We ran r2SCAN+rVV10 on Br6CaInNd (P-31c) and found that its hole mass (in the ab plane) is 0.83 m_e and its hole mass (along c) is 0.77 m_e.

When barium zirconium selenide (C2221) is calculated with r2SCAN+rVV10, the quadrupole coupling size (Zr) is 25.1 MHz and the highest NQR line (Zr) is 7.49 MHz.

We ran HSE06 on Li7Nb8O24 (P1) and found that its calculated band gap is 2.3 eV.

We ran r2SCAN on CuAl3P2Se2 (P-4m2) and found that its bulk modulus is 81 GPa.